First-principles data

crystal  symmetry  system  theory  remark  result
YIr2P2  -  (100)-cut slab, ≈8-Å-thick layer, indices in the ordered crystal's lattice basis  r2SCAN  -  density of states within about 0.2 eV of the Fermi level 0.388 states/eV per atom
Ba2AgO4  I4/mmm, no. 139  -  r2SCAN  -  density of states within about 0.2 eV of the Fermi level 0.118 states/eV per atom
Ir4Rh4Ni  -  (110)-cut slab, ≈11-Å-thick layer, indices in the ordered crystal's lattice basis  HSE06  -  density of states within about 0.2 eV of the Fermi level 0.775 states/eV per atom
U2Ir2Sn  P4/mbm, no. 127  (100)-oriented surface, 7.6 Å thick layer  PBEsol  -  density of states within about 0.2 eV of the Fermi level 2.222 states/eV per atom; spin polarisation near the Fermi level 64.52 %; largest spin moment on one atom 1.801 μB
Sr5Si4  -  (010) film, about 7 Å thick, with Ba for the outermost Sr  PBEsol  -  density of states within about 0.2 eV of the Fermi level 0.756 states/eV per atom
WMoPt4  P4/mmm  (110) surface, 3.9 Å film  rev-vdW-DF2  -  density of states within about 0.2 eV of the Fermi level 1.127 states/eV per atom
Ru4RhAl5  P4/mmm, no. 123  (110)-oriented surface, 8.4 Å thick layer  HSE06  -  density of states within about 0.2 eV of the Fermi level 0.493 states/eV per atom
In6GaBi2  -  (001)-cut slab, ≈8-Å-thick layer, indices in the ordered crystal's lattice basis  N12-SX  -  density of states within about 0.2 eV of the Fermi level 0.401 states/eV per atom
ZrCu2In  Fm-3m, no. 225  (110)-oriented surface, 9.0 Å thick layer  HSE06  -  density of states within about 0.2 eV of the Fermi level 0.366 states/eV per atom
vanadium sesquisulfide  R-3c, no. 167  (10-11)-oriented surface, 4.6 Å thick layer  PBEsol  -  density of states within about 0.2 eV of the Fermi level 0.499 states/eV per atom; spin polarisation near the Fermi level -29.17 %; largest spin moment on one atom 0.915 μB
MgIn2  P-62m, no. 189  -  OFR2  doubtful  density of states within about 0.2 eV of the Fermi level 0.477 states/eV per atom
Ta2NbCN2  P3m1  (11-20) surface, 8.9 Å film  r2SCAN  -  density of states within about 0.2 eV of the Fermi level 0.431 states/eV per atom
Y4TaN5  I4, no. 79  (110)-oriented surface, 21.1 Å thick layer  HSEsol  -  density of states within about 0.2 eV of the Fermi level 0.278 states/eV per atom
TiIrPdCu  F-43m, no. 216  -  TASK  -  density of states within about 0.2 eV of the Fermi level 0.281 states/eV per atom; mean Fermi velocity 4.438 10⁵ m/s
SrTaIr  P4/nmm  (100) surface, 9.0 Å film  vdW-DF2  -  density of states within about 0.2 eV of the Fermi level 1.131 states/eV per atom
Zr6Zn5In  Immm, no. 71  (001)-oriented surface, 19.6 Å thick layer  PBEsol  -  density of states within about 0.2 eV of the Fermi level 0.844 states/eV per atom
BaCaPt2Ga2  P-3m1, no. 164  (11-20)-oriented surface, 8.8 Å thick layer  r2SCAN+D3(BJ)  -  density of states within about 0.2 eV of the Fermi level 0.489 states/eV per atom
Pt8Pd  -  (110)-cut slab, approx. thickness: 12 Å, orientation: {100} (parent cubic basis), substitution: Ru for outermost Pt  PBEsol  -  density of states within about 0.2 eV of the Fermi level 1.387 states/eV per atom
Ir2PdSn4  R-3m, no. 166  (10-11)-oriented surface, 10.8 Å thick layer  PBEsol  -  density of states within about 0.2 eV of the Fermi level 0.566 states/eV per atom
SrPtAl2Si  I4mm  (100) surface, 12.6 Å film  r2SCAN  -  density of states within about 0.2 eV of the Fermi level 0.350 states/eV per atom
TiTa2Mo3  P4/mmm  (110) surface, 9.0 Å film  LDA  -  density of states within about 0.2 eV of the Fermi level 1.027 states/eV per atom
W2Mo  Cmcm, no. 63  (001)-oriented surface, 6.7 Å thick layer  r2SCAN  doubtful  density of states within about 0.2 eV of the Fermi level 0.806 states/eV per atom
NbWMo4  Cmm2, no. 35  (100)-oriented surface, 7.9 Å thick layer  HSE06  -  density of states within about 0.2 eV of the Fermi level 0.665 states/eV per atom
Hf4C3N  P4/mmm, no. 123  (110)-oriented surface, 11.4 Å thick layer  rev-vdW-DF2  -  density of states within about 0.2 eV of the Fermi level 0.157 states/eV per atom